Calculated properties

r²SCAN+U gives Cs2FeF6 (space group I4/mmm, #139) a calculated smallest direct gap of 0.73 eV.
r²SCAN+rVV10 predicts that Cs3Cu2Br5 (space group Cmcm, #63) has a net magnetization of 0.0 Bohr magnetons per atom.
DFT-PBE gives BaSO4 (space group I-42m, #121) a formation energy from the elements of -2.2 eV/atom. When BaSO4 (Pnma) is measured, the formation enthalpy is -339.4 kcal/mol, or -2.453 eV/atom.
DFT (r2SCAN) gives FeInCrS4 (space group Imma, #74) a formation energy from the elements of -0.8 eV/atom.
DFT (r2SCAN) predicts that Cd2TcO4 (space group Pbam, #55) has a theoretical density of 7.45 g/cm^3, an energy above the convex hull of competing phases of 4 meV atom⁻¹ and an E_coh of 4.26 eV/atom.
r²SCAN+U gives Fe8Si3O16 (space group P1, #1) a net magnetization of 0.1 Bohr magnetons per atom.
DFT (r2SCAN) predicts that NaMnI4 (space group Cc) has a volume of 38 Å3/atom.
DFT-PBE gives Cr3Ir (space group Pm-3n) a calculated E_gap of 0.0 eV. Measurements on Cr3Ir (Pm-3n) find a band gap of 0 eV (a metal, no gap).